We ran r2SCAN+D3(BJ)-ATM on YScIn2N4 in P4mm and found that its energy of formation is -1.03 eV per atom. We ran r2SCAN+D3(BJ)-ATM on NaLi<sub>2</sub>PBr<sub>6</sub> in No. 148 and found that its energy of formation is -1.31 eV per atom. We ran PET-OMAD-S (machine-learned potential) on Ga<sub>2</sub>AlBN<sub>4</sub> in No. 160 and found that its energy of formation is -0.76 eV per atom. When Cs<sub>3</sub>Ag<sub>3</sub>As<sub>2</sub> in No. 166 is calculated with r2SCAN+D3(BJ)-ATM+SOC, the energy of formation is -0.44 eV per atom. When FeTaCSe<sub>2</sub> in No. 156 is calculated with RPA@r2SCAN, the energy of formation is -0.44 eV per atom. When SnZnSe<sub>2</sub> in No. 8 is calculated with r2SCAN meta-GGA, the energy of formation is -0.53 eV per atom. When YPd<sub>5</sub>Si in No. 123 is calculated with PET-OMAD-S (machine-learned potential), the energy of formation is -0.84 eV per atom. We ran r2SCAN meta-GGA on Y<sub>3</sub>Sc<sub>2</sub>Al<sub>2</sub>N<sub>7</sub> in No. 139 and found that its energy of formation is -1.63 eV per atom. When InAlBi2 in I-42d is calculated with HSE06 hybrid DFT, the energy of formation is -0.05 eV per atom. When Ti<sub>4</sub>NiCu in No. 123 is calculated with r2SCAN+rVV10, the energy of formation is -0.21 eV per atom. When CoCuAl<sub>2</sub> in No. 67 is calculated with HSE06 hybrid DFT (remark: doubtful: it includes the strain energy of another functional's geometry), the energy of formation is -0.28 eV per atom. We ran SOGGA on Ni<sub>2</sub>ZrGe<sub>2</sub> in No. 139 (remark: doubtful: it includes the strain energy of another functional's geometry) and found that its energy of formation is -0.67 eV per atom. We ran DFT (PBEsol) on Ag<sub>2</sub>CdSiSe<sub>2</sub>Te<sub>2</sub> in No. 5 and found that its energy of formation is -0.21 eV per atom. When BaAuIn<sub>3</sub> in No. 107 is calculated with HSE06 hybrid DFT, the energy of formation is -0.55 eV per atom. We ran r2SCAN meta-GGA on CaRhGa in P4/nmm and found that its energy of formation is -0.76 eV per atom. When Ga<sub>2</sub>Al<sub>2</sub>As<sub>3</sub>Sb in No. 38 is calculated with r2SCAN meta-GGA, the energy of formation is -0.44 eV per atom.